Compound; System; Method; Remark; Reaction energy with each species adsorbed separately [eV]
reaction Ir(cod)(Cp)* + H* → Ir(cod)* + CpH* on Ir(100); cod: 1,5-cyclooctadiene; rev-vdW-DF2; this method puts whole depositions too far uphill; -3.24